[LDA] antipolar Pbca phase of Hf₀.₅Zr₀.₅O₂ with Mg substituted on 6.25% of the cation sites and 3.12% of the O sites vacant for charge compensation, clamped to the polar phase's (001) plane at +2% biaxial strain, in its own lowest orientation, one quasi-random Hf15Zr15Mg2O62 cell (remark: not checked against measurements): shortest pseudocubic lattice parameter = 4.897 angstrom, intermediate pseudocubic lattice constant = 5.102 angstrom, longest pseudocubic lattice constant = 5.270 angstrom
[PBEsol] antipolar orthorhombic (Pbca) ZrO2 with La on 6.25% of the cation sites and compensating vacancies on 1.56% of the O sites, clamped to the polar phase's (001) plane at +1% biaxial strain, in its own lowest orientation, one quasi-random Zr30La2O63 cell (remark: not checked against measurements): shortest pseudocubic lattice parameter = 5.018 angstrom, intermediate pseudocubic lattice constant = 5.127 angstrom, longest pseudocubic lattice constant = 5.337 angstrom
[PBEsol] antipolar orthorhombic (Pbca) HfO2 with Al on 6.25% of the cation sites and Mo on 3.12% of the cation sites, stress-free, one quasi-random Hf29Al2MoO64 cell (remark: not checked against measurements): shortest pseudocubic lattice parameter = 4.963 angstrom, intermediate pseudocubic lattice constant = 5.028 angstrom, longest pseudocubic lattice constant = 5.189 angstrom
[HSE06] tetragonal (P42/nmc) Hf0.5Zr0.5O2 with Sc on 6.25% of the cation sites and Cl on 3.12% of the anion sites, stress-free, one quasi-random Hf15Zr15Sc2O62Cl2 cell (remark: not checked against measurements; the tetragonal cell is distorted, and is tetragonal only on average): shortest pseudocubic lattice parameter = 5.117 angstrom, intermediate pseudocubic lattice constant = 5.131 angstrom, longest pseudocubic lattice constant = 5.263 angstrom
[r²SCAN] AFE Pbca ZrO₂ containing substitutional N (3.12% of anion sites) and compensating O vacancies (1.56% of O sites), clamped to the polar phase's (111) plane at -2% biaxial strain, in its own lowest orientation, Zr32O61N2 cell (remark: not checked against measurements): shortest pseudocubic lattice parameter = 5.029 angstrom, intermediate pseudocubic lattice constant = 5.079 angstrom, longest pseudocubic lattice constant = 5.231 angstrom
[r²SCAN] non-polar Pbcn phase of HfO₂ with 3.12% of the cations replaced by Mg and 6.25% by Nb, stress-free, one quasi-random Hf29Nb2MgO64 cell (remark: not checked against measurements): shortest pseudocubic lattice parameter = 4.891 angstrom, intermediate pseudocubic lattice constant = 5.208 angstrom, longest pseudocubic lattice constant = 5.734 angstrom
[r2SCAN+rVV10] Ce-substituted Pbca ZrO₂ (antipolar orthorhombic), Ce/(all cations) = 12.5%, clamped to the polar phase's (111) plane at -2% biaxial strain, in its own lowest orientation, one quasi-random Zr28Ce4O64 cell (remark: not checked against measurements): shortest pseudocubic lattice parameter = 5.064 angstrom, intermediate pseudocubic lattice constant = 5.110 angstrom, longest pseudocubic lattice constant = 5.255 angstrom
[LDA] (Si, Ti) co-doped monoclinic HfO₂ (P21/c) with 6.25% Si and 6.25% Ti on the cation sites, stress-free, one quasi-random Hf28Si2Ti2O64 cell (remark: not checked against measurements; a more distorted form of the stress-free monoclinic phase is lower): shortest pseudocubic lattice parameter = 5.004 angstrom, intermediate pseudocubic lattice constant = 5.065 angstrom, longest pseudocubic lattice constant = 5.224 angstrom
[LDA] Pca2₁ HfO₂ with Al on 6.25% and Ta on 6.25% of the cation sites, clamped to the polar phase's (001) plane at +2% biaxial strain, in its own lowest orientation, one quasi-random Hf28Al2Ta2O64 cell (remark: not checked against measurements): shortest pseudocubic lattice parameter = 4.885 angstrom, intermediate pseudocubic lattice constant = 5.040 angstrom, longest pseudocubic lattice constant = 5.282 angstrom
[PBEsol] antipolar Pbca phase of Hf₀.₅Zr₀.₅O₂ with Sc substituted on 12.5% of the cation sites and 3.12% of the O sites vacant for charge compensation, clamped to the polar phase's (111) plane at -2% biaxial strain, in its own lowest orientation, one quasi-random Hf14Zr14Sc4O62 cell (remark: not checked against measurements): shortest pseudocubic lattice parameter = 4.973 angstrom, intermediate pseudocubic lattice constant = 5.049 angstrom, longest pseudocubic lattice constant = 5.171 angstrom
[PBEsol] (Al, W) co-doped monoclinic HfO₂ (P21/c) with 12.5% Al and 6.25% W on the cation sites, stress-free, one quasi-random Hf26Al4W2O64 cell (remark: not checked against measurements): shortest pseudocubic lattice parameter = 5.054 angstrom, intermediate pseudocubic lattice constant = 5.091 angstrom, longest pseudocubic lattice constant = 5.281 angstrom
[PBEsol] P42/nmc-phase HfO₂ with 6.25% Al and 6.25% Gd cation substitution, compensated by vacancies on 3.12% of the O sites, stress-free, one quasi-random Hf28Al2Gd2O62 cell (remark: not checked against measurements; the tetragonal cell is distorted, and is tetragonal only on average): shortest pseudocubic lattice parameter = 5.079 angstrom, intermediate pseudocubic lattice constant = 5.081 angstrom, longest pseudocubic lattice constant = 5.136 angstrom
[r²SCAN] Ca,Mo co-doped antipolar orthorhombic Pbca HfO₂ with 3.12% Ca and 3.12% Mo on the cation sites, stress-free, one quasi-random Hf30CaMoO64 cell (remark: not checked against measurements): shortest pseudocubic lattice parameter = 5.010 angstrom, intermediate pseudocubic lattice constant = 5.070 angstrom, longest pseudocubic lattice constant = 5.230 angstrom
[PBEsol] gadolinium-doped o-HfO₂ (Pbcn), dopant content 6.25% of cation sites, compensating oxygen-vacancy content 1.56% of oxygen sites, clamped to the polar phase's (111) plane at +3% biaxial strain, in its own lowest orientation, one quasi-random Hf30Gd2O63 cell (remark: not checked against measurements): shortest pseudocubic lattice parameter = 5.049 angstrom, intermediate pseudocubic lattice constant = 5.217 angstrom, longest pseudocubic lattice constant = 5.539 angstrom
[r2SCAN+rVV10] monoclinic (P21/c) Hf0.5Zr0.5O2 with Se on 1.56% of the anion sites, stress-free, one quasi-random Hf16Zr16O63Se cell (remark: not checked against measurements): shortest pseudocubic lattice parameter = 5.122 angstrom, intermediate pseudocubic lattice constant = 5.246 angstrom, longest pseudocubic lattice constant = 5.247 angstrom
[r²SCAN] Sn-substituted Pca2₁ HfO₂, 6.25% of cation sites, clamped to the polar phase's (111) plane at 0% biaxial strain, in its own lowest orientation, one quasi-random Hf30Sn2O64 cell (remark: not checked against measurements): shortest pseudocubic lattice parameter = 5.024 angstrom, intermediate pseudocubic lattice constant = 5.059 angstrom, longest pseudocubic lattice constant = 5.257 angstrom
[r2SCAN+rVV10] tetragonal (P42/nmc) HfO2 with Mg on 6.25% of the cation sites and Nb on 12.5% of the cation sites, stress-free, one quasi-random Hf26Nb4Mg2O64 cell (remark: not checked against measurements; the tetragonal cell is distorted, and is tetragonal only on average): shortest pseudocubic lattice parameter = 5.026 angstrom, intermediate pseudocubic lattice constant = 5.047 angstrom, longest pseudocubic lattice constant = 5.179 angstrom
[r2SCAN+rVV10] non-polar Pbcn phase of HfO₂ with 6.25% of the cations replaced by Y and 6.25% by Nb, clamped to the polar phase's (001) plane at 0% biaxial strain, in its own lowest orientation, one quasi-random Hf28Y2Nb2O64 cell (remark: not checked against measurements): shortest pseudocubic lattice parameter = 5.030 angstrom, intermediate pseudocubic lattice constant = 5.240 angstrom, longest pseudocubic lattice constant = 5.621 angstrom
[r2SCAN+rVV10] antipolar Pbca phase of ZrO₂ with Ba substituted on 6.25% of the cation sites and 3.12% of the O sites vacant for charge compensation, clamped to the polar phase's (111) plane at -2% biaxial strain, in its own lowest orientation, one quasi-random Zr30Ba2O62 cell (remark: not checked against measurements): shortest pseudocubic lattice parameter = 5.001 angstrom, intermediate pseudocubic lattice constant = 5.125 angstrom, longest pseudocubic lattice constant = 5.278 angstrom
[r²SCAN] non-polar orthorhombic (Pbcn) HfO2 with Sc on 3.12% of the cation sites and P on 3.12% of the cation sites, stress-free, one quasi-random Hf30ScPO64 cell (remark: not checked against measurements): shortest pseudocubic lattice parameter = 4.896 angstrom, intermediate pseudocubic lattice constant = 5.184 angstrom, longest pseudocubic lattice constant = 5.749 angstrom
[r²SCAN] antipolar orthorhombic (Pbca) HfO2 with Al on 6.25% of the cation sites and H on 3.12% of the anion sites, stress-free, one quasi-random Hf30Al2O62H2 cell (remark: not checked against measurements): shortest pseudocubic lattice parameter = 4.988 angstrom, intermediate pseudocubic lattice constant = 5.027 angstrom, longest pseudocubic lattice constant = 5.197 angstrom
[PBEsol] antipolar Pbca phase of ZrO₂ with Pr substituted on 12.5% of the cation sites and 3.12% of the O sites vacant for charge compensation, stress-free, one quasi-random Zr28Pr4O62 cell (remark: not checked against measurements): shortest pseudocubic lattice parameter = 5.115 angstrom, intermediate pseudocubic lattice constant = 5.163 angstrom, longest pseudocubic lattice constant = 5.238 angstrom
[r²SCAN] antipolar Pbca phase of HfO₂ with Y substituted on 6.25% of the cation sites and 1.56% of the O sites vacant for charge compensation, clamped to the polar phase's (001) plane at -1% biaxial strain, in its own lowest orientation, one quasi-random Hf30Y2O63 cell (remark: not checked against measurements): shortest pseudocubic lattice parameter = 4.995 angstrom, intermediate pseudocubic lattice constant = 5.113 angstrom, longest pseudocubic lattice constant = 5.208 angstrom
[LDA] P42/nmc-phase Hf₀.₂₅Zr₀.₇₅O₂ whose cation sites are 6.25% Y and whose O sites are 1.56% vacant, the vacancies compensating the dopant, stress-free, one quasi-random Zr23Hf7Y2O63 cell: shortest pseudocubic lattice parameter = 5.038 angstrom, intermediate pseudocubic lattice constant = 5.048 angstrom, longest pseudocubic lattice constant = 5.093 angstrom